{"formula": "Ag₅Pt₃", "sg": "P4/mmm", "case": "(110) surface, thickness t = 4.0 Å", "xc": "PBEsol", "electron work function [eV]": 5.1}
{"formula": "Al₃Np", "sg": "Pm3̄m", "case": "neutral point defect V_Np, Al-rich case, periodic cell with 32 atoms", "xc": "r2SCAN", "remark": "doubtful: it includes the strain energy of another functional's geometry", "formation energy E_f [eV]": 1.1}